Calculated properties

Calculations on the (11-20) surface of NaTl2CrCl6 (P-3m1) (10.3 Å film) with MACE-MPA-0 (machine-learned potential) yield a surface energy of 0.07 J/m^2. With DFT (PBEsol), we obtain for F6 Fr1 Nb1 (R3̄, #148) a lattice parameter along the a axis of 8.123 Å, a c lattice constant of 8.303 Å, a density ρ of 4.514 g cm⁻³, a mean nearest-neighbor separation of 2.066 Å and a shortest interatomic distance of 1.905 Å. With HISS, we obtain for the Cd2 Se1 Te1(010) surface (Cm, #8) (11.1-Å-thick slab) an E_vac − E_VBM of 6.21 eV. With r2SCAN meta-GGA, we obtain for the (10-11) surface of La4InGa2 (R-3m) (13.4 Å film) a surface energy of 0.85 J/m^2. Calculations on Rh_Si in gamma-Nb₅Si₃ (1 of 12 replaced) with HSE06 hybrid DFT yield a substitutional energy of 1.02 eV. With DFT-LDA, we obtain for Pt2 S1 Se5 V1 (Cm, #8) a magnetic moment of 0.11 μB per atom. With DFT (PBEsol), we obtain for Mn_Ni in Al1 Cu1 Ni1 Pt1 (Pmmm, #47) (1 of 8 replaced) a substitutional energy of 0.78 eV. With HSE12s, we obtain for the Co1 Pd3(110) surface (P4/mmm, #123) (5.7-Å-thick slab) a calculated band gap of 0.00 eV. Calculations on the I2 Pd1 Se1(110) surface (P1̄, #2) (10.7-Å-thick slab) with SCAN+rVV10 yield an electron affinity χ of 5.16 eV. Calculations on a neutral Y interstitial in Mg3Y3PdGa2 (P31m) (27-atom cell) with DFT (PBEsol) (remark: doubtful: a label or description may not fit the structure that was computed) yield a DOS near EF (about ±0.4 eV) of 0.570 states/eV per atom. Calculations on Ag4CuS2 (R-3m) with DFT-LDA (remark: doubtful: it includes the strain energy of another functional's geometry) yield an E_f of 0.00 eV per atom. With HSE06 hybrid DFT, we obtain for the Ag1 Au1 Mn1(110) surface (I4mm, #107) (4.7-Å-thick slab) a DOS near EF (about ±0.2 eV) of 0.360 states/eV per atom, a spin polarisation in the vicinity of the Fermi level of -8.90 % and a maximum local spin moment of 4.590 μ_B. Calculations on neutral V_Ni in Co7 Ni2 Y3 (C2/m, #12) (supercell size: 36 atoms) with r2SCAN meta-GGA yield an average displacement of first-nearest-neighbor atoms away from the defect site of -0.031 Å and a largest atomic shift in the host crystal of 0.242 Å. Calculations on O1 S7 Sn4 (R3m, #160) with r2SCAN meta-GGA yield a density ρ of 4.413 g cm⁻³, a mean nearest-neighbor separation of 2.430 Å, a lattice parameter along the a axis of 7.153 Å, a c lattice constant of 18.22 Å, an average distance from S to its 3 nearest neighbors of 2.569 Å and an average distance from O to its 3 nearest neighbors of 2.167 Å. Calculations on Ba_K (site 2 of 2) in As1 K2 Li4 Sb1 (Pmm2, #25) (1 of 8 replaced) with r2SCAN meta-GGA yield a net spin magnetization integrated over the cell of 0.926 μ_B and a maximum local spin moment of 0.172 μ_B. Calculations on Se substituting for Sb in Cs2SnSb2 (C2/c) (1 in 12) with DFT (PBEsol) yield a net spin magnetization integrated over the cell of 1 μ_B and a maximum local spin moment of 0.072 μ_B. Calculations on the Hf1 Ir2 Sc1(110) surface (P4/mmm, #123) (8.8-Å-thick slab) with r²SCAN+SOC (remark: doubtful: it includes the strain energy of another functional's geometry) yield a surface energy of 1.96 J/m^2. With N12, we obtain for Sr1 Te1 (P6₃/mmc, #194) a V/N of 37.0 Å³ per atom. Calculations on the Hg1 Mg2 S3(010) surface (Fdd2, #43) (12.1-Å-thick slab) with r2SCAN meta-GGA yield an E_vac − E_VBM of 6.52 eV. With DFT-LDA, we obtain for a (100) slab of Al1 Ru4 Ti3 (approx. thickness: 9 Å, orientation: {110} (parent cubic basis), substitution: Ir for outermost Al) a DOS near EF (about ±0.2 eV) of 0.904 states/eV per atom. With HSE06 hybrid DFT, we obtain for CoPTe (Pmn21) (remark: doubtful: it includes the strain energy of another functional's geometry) an E_f of -0.27 eV per atom. With PET-OMat-S (machine-learned potential), we obtain for Mo1 V3 (Cmcm, #63) (remark: without LO-TO splitting) a top zone-centre optical mode of 286 cm-1. With r²SCAN+D4, we obtain for Sb substituting for S in Cd2HgSTe2 (I-4m2) (1 in 5) a calculated electronic gap between occupied and empty levels of 0.000 eV. Experiment gives undoped MgTiO3 (geikielite, R-3) a band gap of 3.7 eV. Calculations on Au_Ti in lithium niobate-type MgTiO₃ (1 of 8 replaced) with HSE06 hybrid DFT yield a calculated largest gap near EF of 2.069 eV, a calculated electronic gap between occupied and empty levels of 0.000 eV, a net spin magnetization integrated over the cell of 1 μ_B and a maximum local spin moment of 0.437 μ_B. Calculations on Ti_Al in Ag1 Al1 Mg2 Te4 (I4̄2m, #121) (1 of 5 replaced) with HSE06 hybrid DFT (remark: doubtful: it includes the strain energy of another functional's geometry) yield a substitutional energy of 0.04 eV. With DFT (PBEsol), we obtain for a neutral Ge interstitial in GeSi2 (Pm) (24-atom cell, Si-rich) (remark: doubtful) a ΔEf of 2.93 eV. With r²SCAN+D3(BJ), we obtain for C₁₄N₂H₆SeS (P1, #1) a density ρ of 1.906 g cm⁻³, a mean nearest-neighbor separation of 1.254 Å, an average distance from S to its 2 nearest neighbors of 1.744 Å and an average distance from Se to its 2 nearest neighbors of 1.889 Å. With MS-PBEl, we obtain for corundum-type Ti2O3 (R-3c) a DOS near EF (about ±0.4 eV) of 0.496 states/eV per atom. With DFT-LDA, we obtain for the (100) surface of W3CrB4 (Imm2) (7.7 Å film) a DOS near EF (about ±0.2 eV) of 0.676 states/eV per atom. With MS-B86bl, we obtain for Au_Ru (14-fold site) in Ca1 Nb2 Ru3 (P4/mmm, #123) (1 of 12 replaced) (remark: doubtful: it includes the strain energy of another functional's geometry) a substitutional energy of 0.97 eV. With mBEEF, we obtain for La2Pd2Al3GaGe2 (C2) (remark: doubtful: it includes the strain energy of another functional's geometry) a mixing energy relative to LaPdGa₂Ge and LaPdAl₂Ge in the Imm2 structure of 13.94 meV/atom. With DFT (PBEsol), we obtain for Ga2 Ni2 Sr1 (P4/nmm, #129) a DOS near EF (about ±0.2 eV) of 0.637 states/eV per atom, a Voigt–Reuss–Hill shear modulus of 26.79 GPa, a Young's modulus (Voigt–Reuss–Hill average) of 73.00 GPa, a C11 of 140.5 GPa, a C12 of 48.33 GPa and a C13 of 76.23 GPa.